Within DFT (PBE), monoclinic CaZrGeO5 (space group C2/c) is found to have a density of 4.26 g/cm³, an energy above competing phases of 5 meV/atom and a cohesive energy of 6.15 eV/atom.
Within r2SCAN+rVV10, triclinic WOCl3 (space group P-1) is found to have a density of 4.65 g/cm³ and a cohesive energy of 4.52 eV/atom.
Within DFT (r2SCAN), rhombohedral RuOsIr2 (space group R-3) is found to have a density of 20.07 g/cm³, an energy above competing phases of 39 meV/atom, a cohesive energy of 7.16 eV/atom and a states at Fermi level of 0.73 per eV per atom.
orthorhombic Ta5Co2B12 (space group Immm) was studied in DFT (r2SCAN), where its density equals 11.38 g/cm³, its energy above competing phases equals 53 meV/atom, its cohesive energy equals 7.11 eV/atom and its states at Fermi level equals 0.25 per eV per atom.
Within DFT (r2SCAN), cubic MnNi2Zn (space group Fm-3m) is found to have a density of 8.30 g/cm³, an energy above competing phases of -7 meV/atom, a cohesive energy of 3.78 eV/atom and a states at Fermi level of 0.25 per eV per atom.
Within r2SCAN+rVV10, tetragonal RbClF4 (space group I4/mcm) is found to have a density of 3.02 g/cm³, an energy above competing phases of 13 meV/atom and a cohesive energy of 2.54 eV/atom.
Within DFT (PBE), BaLu2O4 (space group Cmcm) is found to have a density of 8.52 g/cm³, an energy above competing phases of 43 meV/atom and a cohesive energy of 6.46 eV/atom.
orthorhombic CoMnCrO4 (space group Imma) was studied in r2SCAN+U, where its density equals 5.16 g/cm³ and its energy above competing phases equals 18 meV/atom.
Within r2SCAN+U, monoclinic MgMn19O20 (space group Pm) is found to have a density of 4.35 g/cm³ and an energy above competing phases of 14 meV/atom.
orthorhombic ordered MnSe0.5S0.5 (space group Pmmn) was studied in r2SCAN+rVV10, where its density equals 5.07 g/cm³, its energy above competing phases equals 8 meV/atom and its cohesive energy equals 4.19 eV/atom.
Within DFT (r2SCAN), orthorhombic Li2CuAuO4 (space group Fmmm) is found to have a density of 6.22 g/cm³ and a cohesive energy of 3.78 eV/atom.
Within r2SCAN+U, TaVF7 (space group Cmcm) is found to have a density of 4.87 g/cm³ and an energy above competing phases of 100 meV/atom.